Calculated properties

## Bi6In2N in #225
HSE06 hybrid DFT results
remark: doubtful: it includes the strain energy of another functional's geometry
formation energy per atom: 0.45 eV/atom

## Ag3Co3Al in R3m, spins ferromagnetic
AM05 results
remark: doubtful: it includes the strain energy of another functional's geometry
formation energy per atom: 0.23 eV/atom

## Pt2NiAgGa4 in #6
DFT (PBEsol) results
formation energy per atom: -0.39 eV/atom

## CsH3Cu2S2O10 in C2/m
SevenNet-0 (machine-learned potential) results
formation energy per atom: -1.24 eV/atom

## CIAs in Pmmn
r²SCAN+D3(BJ) results
formation energy per atom: 1.04 eV/atom

## Li2WS4 in #121
r²SCAN-L results
remark: doubtful: it includes the strain energy of another functional's geometry
formation energy per atom: -0.98 eV/atom

## Ge2ZrSnO6 in #123
LAK results
formation energy per atom: -1.72 eV/atom

## Cs2GeBr4 in #139
MS0 results
formation energy per atom: -1.46 eV/atom

## CsScMnCl6 in #149
DFT (PBEsol) results
formation energy per atom: -1.81 eV/atom

## Rh4Pd5 in #139
DFT (PBEsol) results
formation energy per atom: 0.09 eV/atom

## Mg3Pd4Hg2 in #164
DFT-LDA results
remark: doubtful: it includes the strain energy of another functional's geometry
formation energy per atom: -0.60 eV/atom

## Nb2W3Mo4 in #164
optB86b-vdW results
remark: doubtful: it includes the strain energy of another functional's geometry
formation energy per atom: -0.10 eV/atom